DFT results

Ge(111), with one Cl on each top Ge atom, after adsorbing 9.6 Cl per nm², 1.25 nm² cell
functional: r2SCAN+rVV10
remark: a rebuilt layer, which a real surface needn't reach; from a provisional projection
mean ICOHP of the intact back bonds to Ge before the modification (surface Ge bonded to 1 Cl of the added atoms): -5.23 eV
mean ICOHP of the intact back bonds to Ge after the modification (surface Ge bonded to 1 Cl of the added atoms): -5.25 eV